DFT results

[r²SCAN] amorphous In-Zn oxide (In:Zn = 1:1), O atom (bonded to 3 In and 1 Zn at 1.98 to 2.33 Å), defect-free, quenched sample 2 (remark: such values missed their lab check; a learned potential made the glass): quadrupole coupling C_Q of ¹⁷O = -2.60 MHz, field-gradient asymmetry η = 0.87
[LAK on r²SCAN geometries] a-InGaZnO4 at a low density of 5.24 g/cm³, O atom (bonded to 1 In, 1 Ga and 1 Zn at 1.84 to 2.09 Å), quenched structure 5, no defects (remark: such values missed their lab check; a learned potential made the glass): quadrupole coupling C_Q of ¹⁷O = 3.45 MHz
[HSE06 on r²SCAN geometries] amorphous In-Ga-Zn oxide (In:Ga:Zn = 1:1:4), O atom (bonded to 2 In and 1 Zn; to 2 In and 2 Zn without the defect; 2.13 Å from the defect) at an O vacancy (charge +2; the missing O was bonded to 1 In and 3 Zn; nearest metals In at 1.6 Å, Zn at 2.5 Å, Zn at 2.5 Å, Zn at 2.7 Å and Ga at 3.0 Å) (remark: such values missed their lab check; a learned potential made the glass; the sign means little, as η is near 1): quadrupole coupling C_Q of ¹⁷O = 6.72 MHz
[LAK on r²SCAN geometries] In-Ga-Zn oxide (amorphous, 3:1:2 metal atomic ratio), O atom (neighbours Zn at 1.89 Å (which has 4 O), In at 2.05 Å (4 O), In at 2.08 Å (5 O); 3.48 Å from the defect) at interstitial H (charge -1; as H on metal; nearest metals Zn at 1.7 Å, In at 2.0 Å, Ga at 2.9 Å, Zn at 2.9 Å and Zn at 3.2 Å) (remark: such values missed their lab check; a learned potential made the glass; usually not the lowest form at this charge): quadrupole coupling C_Q of ¹⁷O = 5.98 MHz, field-gradient asymmetry η = 0.15
[HSE06 on r²SCAN geometries] In-Ga-Zn oxide (amorphous, 2:1:1 metal atomic ratio), O atom (bonded to 1 In, 1 Ga and 1 Zn at 1.88 to 2.06 Å), quenched structure 2, no defects (remark: such values missed their lab check; a learned potential made the glass): quadrupole coupling C_Q of ¹⁷O = 3.75 MHz
[HSE06 on r²SCAN geometries] amorphous In-Zn oxide (In:Zn = 1:2), O atom (bonded to 1 In and 3 Zn at 1.99 to 2.15 Å), defect-free, quenched sample 2 (remark: such values missed their lab check; a learned potential made the glass): quadrupole coupling C_Q of ¹⁷O = 3.04 MHz
[LAK on r²SCAN geometries] In-Ga-Zn oxide (amorphous, 2:3:1 metal atomic ratio), O atom (bonded to 3 In at 2.03 to 2.12 Å), quenched structure 2, no defects (remark: such values missed their lab check; a learned potential made the glass): quadrupole coupling C_Q of ¹⁷O = 4.45 MHz
[HSE06 on r²SCAN geometries] In-Ga-Zn oxide (amorphous, 2:1:3 metal atomic ratio), O atom (bonded to 2 In, 1 Ga and 1 Zn at 1.89 to 2.36 Å), quenched structure 2, no defects (remark: such values missed their lab check; a learned potential made the glass): quadrupole coupling C_Q of ¹⁷O = 2.86 MHz
[r²SCAN] amorphous In-Zn oxide (In:Zn = 5:1), O atom (bonded to 1 In and 2 Zn at 1.93 to 2.07 Å), defect-free, quenched sample 2 (remark: such values missed their lab check; a learned potential made the glass): quadrupole coupling C_Q of ¹⁷O = 3.48 MHz, field-gradient asymmetry η = 0.80
[r²SCAN] amorphous In-Ga oxide (In:Ga = 1:5), O atom (bonded to 1 In and 2 Ga; 3.99 Å from the defect) at an O vacancy (charge +2; the missing O was bonded to 3 Ga; nearest metals Ga at 2.1 Å, Ga at 2.6 Å, Ga at 2.7 Å, Ga at 3.1 Å and Ga at 3.4 Å) (remark: such values missed their lab check; a learned potential made the glass; includes a lasting rearrangement of the glass; the sign means little, as η is near 1): quadrupole coupling C_Q of ¹⁷O = -2.44 MHz, field-gradient asymmetry η = 0.93
[HSE06 on r²SCAN geometries] amorphous gallium zinc oxide with an atomic Ga:Zn ratio of 1:2, O atom (bonded to 1 Ga and 3 Zn; 3.12 Å from the defect) at an O vacancy (charge +2; the missing O was bonded to 2 Ga and 2 Zn; nearest metals Zn at 1.6 Å, Zn at 2.1 Å, Ga at 2.4 Å, Ga at 2.9 Å and Zn at 3.1 Å) (remark: such values missed their lab check; a learned potential made the glass; includes a lasting rearrangement of the glass): quadrupole coupling C_Q of ¹⁷O = -2.92 MHz
[HSE06 on r²SCAN geometries] amorphous In-Ga-Zn oxide (In:Ga:Zn = 4:2:3), O atom (bonded to 2 In and 2 Zn at 1.93 to 2.24 Å), defect-free, quenched sample 1 (remark: such values missed their lab check; a learned potential made the glass): quadrupole coupling C_Q of ¹⁷O = -2.08 MHz
[LAK on r²SCAN geometries] In-Ga-Zn oxide (amorphous, 2:1:2 metal atomic ratio), O atom (bonded to 2 In and 2 Zn at 1.98 to 2.12 Å), quenched structure 2, no defects (remark: such values missed their lab check; a learned potential made the glass): quadrupole coupling C_Q of ¹⁷O = 3.04 MHz
[r²SCAN] amorphous In-Ga-Zn oxide (In:Ga:Zn = 10:1:1), O atom (bonded to 3 In and 1 Ga; 3.51 Å from the defect) at an O vacancy (charge +2; the missing O was bonded to 4 In; nearest metals In at 2.1 Å, In at 2.4 Å, In at 2.6 Å, In at 2.6 Å and Zn at 3.4 Å) (remark: such values missed their lab check; a learned potential made the glass; the sign means little, as η is near 1): quadrupole coupling C_Q of ¹⁷O = -2.25 MHz, field-gradient asymmetry η = 0.91
[r²SCAN] In-Ga-Zn oxide (amorphous, 1:2:1 metal atomic ratio), O atom (bonded to 1 In and 2 Ga; to 1 In, 2 Ga and 1 Zn without the defect; 2.88 Å from the defect) at an O vacancy (charge +2; the missing O was bonded to 1 In, 2 Ga and 1 Zn; nearest metals Ga at 2.4 Å, Zn at 2.5 Å, In at 2.5 Å, Ga at 2.8 Å and Ga at 3.6 Å) (remark: such values missed their lab check; a learned potential made the glass): quadrupole coupling C_Q of ¹⁷O = 4.49 MHz, field-gradient asymmetry η = 0.89
[HSE06 on r²SCAN geometries] amorphous In-Ga-Zn oxide (In:Ga:Zn = 4:1:1), O atom (bonded to 2 In and 2 Ga; 3.54 Å from the defect) at interstitial H (charge +1; as a hydroxyl; nearest metals Ga at 2.4 Å, In at 2.6 Å, In at 2.6 Å, In at 2.9 Å and Ga at 3.2 Å) (remark: such values missed their lab check; a learned potential made the glass): quadrupole coupling C_Q of ¹⁷O = 3.24 MHz